Calculated properties

r²SCAN+rVV10 gives the (041) surface of Li2BaIr in Cmcm a surface energy of 0.47 J m⁻².

r²SCAN predicts that K₂HgZn₂SiTe₆(111̄) in No. 15 has a surface energy of 0.22 J m⁻².

r²SCAN gives Rh₂Si(100) in No. 225 a surface energy of 2.17 J m⁻².

r²SCAN predicts that the (112̄0) face of phenakite (beryllium silicate) has a surface energy of 1.79 J m⁻².

r²SCAN predicts that the (102) surface of LiUCo2B8 in Pmc21 has a surface energy of 2.16 J m⁻².

r²SCAN+rVV10 gives Na₂MgSiS₄(100) in No. 121 a surface energy of 0.37 J m⁻².

r²SCAN+rVV10 gives the (10-12) surface of HgCd2PoTe2 in P3m1 a surface energy of 0.34 J m⁻².

r²SCAN gives Li₂Cd₃SiTe₃S₃(011) in No. 1 a surface energy of 0.33 J m⁻².

r²SCAN+rVV10 gives the (2-1-12) surface of CsSbP2S6 in P3 a surface energy of 0.22 J m⁻².

r²SCAN+rVV10 gives Ag₂ZnGa(001) in No. 25 a surface energy of 0.88 J m⁻².

PBEsol predicts that BaAlGe₃(213) in No. 107 has a surface energy of 0.71 J m⁻².

r²SCAN predicts that the (101̄1) face of rubidium bismuth molybdate (RbBiMo₂O₈) in No. 164 has a surface energy of 0.29 J m⁻².

r²SCAN+rVV10 gives the (100) surface of Si2TeS3 in C2 (remark: may be polar) a surface energy of 0.71 J m⁻².

r²SCAN predicts that RbAg₃Au₂(303̄1) in No. 191 has a surface energy of 0.66 J m⁻².

r²SCAN+rVV10 predicts that the (100) surface of SrHfSnS4 in Pnma has a surface energy of 0.46 J m⁻².

r²SCAN predicts that BeCN₂(100) in No. 36 has a surface energy of 0.46 J m⁻².

r²SCAN+rVV10 predicts that the (101) surface of InSbTe in Pnma has a surface energy of 0.53 J m⁻².

r²SCAN+rVV10 gives the (10-10) surface of PbSiF6 in R-3m a surface energy of 0.46 J m⁻².

r²SCAN predicts that the (110) surface of ZrNi2BeBC in I4mm (no spin) has a surface energy of 2.05 J m⁻².

r²SCAN predicts that the (111) surface of InGaN2 in I-42d (remark: may be polar) has a surface energy of 2.16 J m⁻².

r²SCAN+rVV10 gives the (100) surface of Cs2ScRe(CN)6 in Fm-3m a surface energy of 0.62 J m⁻².

r²SCAN gives Pb₄Sn₂TaAsO₁₃(101̄) in No. 7 a surface energy of 0.78 J m⁻².

r²SCAN predicts that MnNiAs(112̄2) in No. 189 has a surface energy of 1.14 J m⁻².

r²SCAN gives the (110) surface of WO3 in Cc a surface energy of 0.63 J m⁻².

r²SCAN gives Mn₃Ni₂Zn(102) in No. 123 a surface energy of 1.84 J m⁻².

r²SCAN predicts that Cr₄Ga(101̄4) in No. 166 has a surface energy of 2.04 J m⁻².

r²SCAN gives the (311) face of zinc rhodium oxide (ZnRh₂O₄) in No. 227 a surface energy of 1.87 J m⁻².

r²SCAN predicts that the (100) surface of PrNdW2N6 in Pc has a surface energy of 1.57 J m⁻².

r²SCAN+rVV10 predicts that MgBeF₄(112) in No. 63 has a surface energy of 0.65 J m⁻².

r²SCAN gives the (010) surface of BeGeN2 in Pna21 a surface energy of 2.13 J m⁻².

r²SCAN predicts that W₂ReC₃(123̄2) in No. 155 has a surface energy of 4.00 J m⁻².

r²SCAN predicts that the (120) surface of SrLa4Pb2GeBi in C2/m has a surface energy of 0.87 J m⁻².